Calculated properties

DFT (PBEsol) gives neutral iron on the cobalt site (next to 1 Co, 4 Fe and 7 Ni) in Co4 Fe3 Ni5 (space group P2/m, No. 10) (24-atom simulation cell) a mean outward relaxation of the nearest neighbours around the defect of 0.010 Å and a greatest distance moved by any host atom of 0.024 Å.
DFT (r2SCAN) gives a (100)-oriented surface of C1 Hf2 N1 (space group P4/nmm, No. 129) (8.0 Å thick) a work function of 3.06 eV.
PET-OMat-S (machine-learned potential) predicts that Hf3TiV2Si4Ge2 (space group Pmm2) (remark: doubtful: the cell and its end members may not have kept one structure) has an energy of mixing ΔE$_{mix}$ (reference states: Ti$_2$VSi$_2$Ge and Hf$_2$VSi$_2$Ge, both in space group Cmmm) of 9.885 meV/atom.
hybrid DFT (HSE06) predicts that a (10-10)-oriented surface of Bi1 Mg5 (space group R32, No. 155) (8.0 Å thick) has an electronic density of states near the Fermi level (within about 0.2 eV) of 0.349 states/eV per atom.
DFT-LDA gives Cr1 N3 Ti1 W1 (space group P3m1, No. 156) an electronic density of states near the Fermi level (within about 0.4 eV) of 0.514 states/eV per atom.
r²SCAN-L gives Ag1 Cl6 In1 K1 (space group C2, No. 5) an electronic density of states near the Fermi level (within about 0.2 eV) of 0.606 states/eV per atom.
r²SCAN+D3(BJ) gives a neutral La vacancy (next to 1 As, 2 S and 3 Se) in La8AsSe4S3 (space group R-3m) (32-atom cell, from the pure elements) a defect formation enthalpy ΔH$_f$ of 2.90 eV.
r²SCAN+D3(BJ) predicts that the (110) surface of Ti4CO (space group I41md) (9.9 Å film) has a work function of 3.38 eV.